{"compound": "amorphous InGaZnO4 with a low mass density of 5.53 g cm⁻³", "system": "Ga atom (bonded to 4 O at 1.84 to 1.89 Å), defect-free, quenched sample 6", "method": "HSE06 on r2SCAN geometries", "remark": "such values missed their lab check; a learned potential made the glass", "C_Q (e²qQ/h) of ⁷¹Ga [MHz]": 20.4}